Q: What does CCSD(T)//ωB97X-D3(BJ) give for dissociative electron attachment to gas-phase CF3CF2CH3 yielding CH3CFCF3⁻ + F (parent molecule: 1,1,1,2,2-pentafluoropropane) (remark: not checked against measurements)?
A: The reaction threshold energy from thermochemistry at 0 K is 3.80 eV.